DFT results

## CH₃NC/Mo(111)
rev-vdW-DF2 results
d_min(C–Mo), adsorbate C to surface Mo: 2.15 angstrom
d_min(N–Mo), adsorbate N to surface Mo: 2.27 angstrom
longest C-N bond length in the adsorbate: 1.48 angstrom
C–H bond distance in the adsorbate: 1.10 angstrom